DFT results

At the LAK level, orthorhombic AlYO3 (ε_biax = -2.4% in the (001) plane, all other strains zero) shows a calculated smallest direct gap of 6.306 eV.
According to HSE06 hybrid DFT, Rb3Al2GaBi3H3 [R3] (+2% uniaxial strain along [1-100]) has a calculated smallest direct gap of 0.731 eV, an energy relative to the unstrained cell of 1.676 meV/atom and a uniaxial stress, positive in tension of 0.944 GPa.
At the WC level, NbGaBa2O6 [Fm-3m, no. 225] ((111) in-plane biaxial strain of +3%) shows a calculated smallest direct gap of 3.079 eV.
At the HSE06 hybrid DFT level, BeZn4SeTe4 [Imm2] (+1.5% biaxial strain in the (100) plane) shows a calculated smallest direct gap of 2.209 eV.